Computed values

Within PBEsol on r²SCAN geometries, vacancy-mediated migration of Li in niobium diboride (P6/mmm, No. 191) (on Nb's site, paired with a vacancy of Nb) (remark: not checked against measurements) is found to have a solute-vacancy binding energy (positive if they attract) of 0.01 eV.
Within optB86b-vdW on r²SCAN geometries, Ir migration by the vacancy mechanism in CuAl2 (I4/mcm) (starting from Ir on Al's site and a vacancy of Al, whose lowest pair has Ir moved to Cu's site) (remark: not checked against measurements; a lower, disordered structure isn't counted; the host rearranges differently round the pair and the lone vacancy) is found to have a solute-vacancy binding energy (positive if they attract) of 0.41 eV.